| Formula | Space group | Functional | Maximum ρλ over the transport axes [×10⁻¹⁶ Ω m²] | Current spin polarisation P [%] |
|---|---|---|---|---|
| Co5WTi4 | P4/mmm, #123 | DFT-r2SCAN | 26.6 | 26 |